Simulation summary

According to BEEF-vdW, orthorhombic Ge5 Pb3 in No. 25 has a volume per atom of 31.7 Å^3/atom.
According to MACE-MPA-0+D3(BJ) (machine-learned potential), K2GaInO4 in P2/m has a shear modulus (VRH average) of 53.12 GPa, a Hill-averaged Young's modulus of 135.8 GPa, a polycrystalline Poisson's ratio ν (Hill average) of 0.279, a vL (polycrystal) of 5.871 km s⁻¹, a speed of sound (shear waves, polycrystal) of 3.251 km s⁻¹ and a θD^el of 452.9 K.